First-principles data

* magnesium silicide (Fm-3m), (110) surface plane, film 9.0 angstroms in thickness: GGA-PBE surface energy per unit area 0.8 J/m2